Calculated properties

| Compound | Symmetry | Case | Method | Remark | Energy relative to the Cm ordering with 44% unlike pairs [meV/atom] |
|---|---|---|---|---|---|
| Ga2AlAs3 | Cm | Cm order with 50% unlike pairs | PBE | - | 0.310 |
| GaAl<sub>2</sub>N<sub>3</sub> | #8 | Cm-type order, 39% pairs of dissimilar atoms | MACE-MPA-0 (machine-learned potential) | - | -0.969 |
| ordered Al<sub>0.5</sub>Ga<sub>0.5</sub>As | #8 | Cm-type order, 56% pairs of dissimilar atoms | PBE | doubtful: it includes the strain energy of another functional's geometry | 0.507 |